Computed values

Crystal  Space group  Case  Method  Remark  Result
V2WNb3C6  Pm, No. 6  neutral niobium monovacancy (site 3 of 3), 24 atoms/cell  r2SCAN  -  average outward displacement of the defect's nearest neighbors 0.025 angstrom; largest atomic shift in the host crystal 0.201 angstrom
Ru3Nb5(110) surface  P4/mmm, No. 123  6.7-Å-thick slab  WC  -  electron work function 4.02 eV
Zn3Au2  Fdd2, No. 43  -  r2SCAN  -  cell volume per atom 15.4 Å^3/atom
ordered HfS0.5Se1.5  -  arsenic incorporated on the sulfur sublattice in a sheet, 25% As doping  PBEsol  -  theoretical largest E_g near the Fermi energy 0.311 eV; theoretical energy gap between occupied and unoccupied states 0.000 eV
GaRh2V  I4/mmm, No. 139  -  r²SCAN+D3(BJ)-ATM  -  average DOS within approximately ±0.2 eV of the Fermi level 0.622 states/eV per atom; mean Fermi speed 3.398 10⁵ m/s; spin polarization near the Fermi level 46.38 %; largest atomic spin magnetic moment 0.856 μB
Au4Pd2Ca  I4/mmm, No. 139  gallium incorporated on the gold sublattice, substituted fraction x = 1/16  HSE06  -  energy of substitution -0.63 eV
GaRuNi3Y4  Cm, No. 8  -  mBEEF  -  average DOS within approximately ±0.4 eV of the Fermi level 0.707 states/eV per atom
TaHfVC3(100) surface  I4mm, No. 107  7.8-Å-thick slab  r²SCAN+rVV10  -  E_surf 3.54 J m⁻²
niobium monosulfide (NbS)  P3m1, No. 156  copper incorporated on the niobium sublattice, substituted fraction x = 1/18  vdW-DF3-opt1  -  average DOS within approximately ±0.4 eV of the Fermi level 0.576 states/eV per atom
Pt4GaSi  P4/mmm  neutral Si vacancy, 24-atom cell  PBEsol  -  average DOS within approximately ±0.4 eV of the Fermi level 0.334 states/eV per atom
BeSe8  P1, No. 1  middle pair  HSE12s  doubtful: it includes the strain energy of another functional's geometry  pair interaction energy (negative = attractive) -1.509 eV
ordered Ge1.5Si1.5C2  Imm2, No. 44  gallium incorporated on the germanium sublattice (site 1 of 3), substituted fraction x = 1/15  GFN1-xTB (tight binding)  -  average DOS within approximately ±0.4 eV of the Fermi level 0.130 states/eV per atom